Calculated properties

formula; case; theory; remark; result
organosilicate glass (SiCOH) with one methyl group to each Si (modelled as Si22C22O33H66); reaction Si-CH3 + H2S → Si-SH + CH4 of one molecule with one Si-CH3 bond, at one 1.85 Å bond picked as typical, with the attacked Si bonded to 3 O and 1 C, and the leaving C to 3 H and 1 Si at angles of 110°, 111° and 112° to the bond, with the molecule beside it, before it reacts; r2SCAN+rVV10; the glass is a bond-switching model; "Bader atomic charge Q of the attacked silicon centre 3.15 e; partial charge (Bader) on the leaving C -0.76 e; Bader effective charge of the S atom originating from the molecule 0.03 e; QTAIM charge of the transferred H atom -0.01 e"
amorphous Hf2Si2O5N2; reaction Si-O + NH3 → Si-NH2 + H-O of one molecule with one Si-O bond, at one 1.59 Å bond picked as typical, with the attacked Si bonded to 4 O, and the leaving O to 1 Si and 1 Hf at an angle of 129° to the bond, with the molecule beside it, before it reacts; r2SCAN+rVV10; "a learned potential made the glass; other bonds change too"; "Bader atomic charge Q of the attacked silicon centre 3.23 e; partial charge (Bader) on the leaving O -1.50 e; Bader effective charge of the N atom originating from the molecule -1.28 e; QTAIM charge of the transferred H atom 0.43 e"
low-density amorphous form of SiO2; reaction Si-O + NH3 → Si-NH2 + H-O of one molecule with one Si-O bond, at one 1.63 Å bond picked as typical, with the attacked Si bonded to 4 O, and the leaving O to 2 Si at an angle of 127° to the bond, with the molecule beside it, before it reacts; r2SCAN+rVV10; "the glass is a bond-switching model; other bonds change too"; "Bader atomic charge Q of the attacked silicon centre 3.26 e; partial charge (Bader) on the leaving O -1.63 e; Bader effective charge of the N atom originating from the molecule -1.29 e; QTAIM charge of the transferred H atom 0.45 e"
vitreous CaMgSi2O6; reaction Si-O + NH3 → Si-NH2 + H-O of one molecule with one Si-O bond, at one 1.68 Å bond picked as typical, with the attacked Si bonded to 4 O, and the leaving O to 2 Si and 1 Mg at angles of 96° and 126° to the bond, with the molecule beside it, before it reacts; r2SCAN+rVV10; "a learned potential made the glass; other bonds change too"; "Bader atomic charge Q of the attacked silicon centre 3.21 e; partial charge (Bader) on the leaving O -1.66 e; Bader effective charge of the N atom originating from the molecule -1.37 e; QTAIM charge of the transferred H atom 0.48 e"
vitreous HfSiO4; reaction Si-O + NH3 → Si-NH2 + H-O of one molecule with one Si-O bond, at one 1.59 Å bond picked as typical, with the attacked Si bonded to 4 O, and the leaving O to 1 Si and 1 Hf at an angle of 157° to the bond, at the transition state; r2SCAN+rVV10; "a learned potential made the glass; the attacked bond doesn't fully break; a higher saddle may lie on the way"; "Bader atomic charge Q of the attacked silicon centre 3.23 e; partial charge (Bader) on the leaving O -1.45 e; Bader effective charge of the N atom originating from the molecule -1.44 e; QTAIM charge of the transferred H atom 0.62 e"
amorphous Si4O5N2; reaction Si-O + HBr → Si-Br + H-O of one molecule with one Si-O bond, at one 1.64 Å bond picked for a low transition state and for a low product, with the attacked Si bonded to 3 O and 1 N, and the leaving O to 2 Si at an angle of 94° to the bond, at the transition state; r2SCAN+rVV10; a learned potential made the glass; "Bader atomic charge Q of the attacked silicon centre 3.18 e; partial charge (Bader) on the leaving O -1.56 e; Bader effective charge of the Br atom originating from the molecule -0.69 e; QTAIM charge of the transferred H atom 0.66 e"
a-SiOC (9 at.% C, H-free, Si42C10O64 supercell); reaction Si-C + CH3OH → Si-OCH3 + H-C of one molecule with one Si-C bond, at one 1.92 Å bond picked as typical, with the attacked Si bonded to 2 O and 2 C, and the leaving C to 4 Si at angles of 100°, 110° and 113° to the bond, in the product; r2SCAN+rVV10; the glass is a bond-switching model; "Bader atomic charge Q of the attacked silicon centre 3.09 e; partial charge (Bader) on the leaving C -1.98 e; Bader effective charge of the O atom originating from the molecule -1.38 e; QTAIM charge of the transferred H atom 0.06 e"
amorphous MgSiO3; reaction Si-O + HBr → Si-Br + H-O of one molecule with one Si-O bond, at one 1.66 Å bond picked for a low transition state and for a low product, with the attacked Si bonded to 4 O, and the leaving O to 1 Si and 2 Mg at angles of 93° and 115° to the bond, in the product; r2SCAN+rVV10; "a learned potential made the glass; other bonds change too; the molecule splits at another bond first; the attacked bond doesn't fully break"; "Bader atomic charge Q of the attacked silicon centre 3.11 e; partial charge (Bader) on the leaving O -1.47 e; Bader effective charge of the Br atom originating from the molecule -0.75 e; QTAIM charge of the transferred H atom 0.66 e"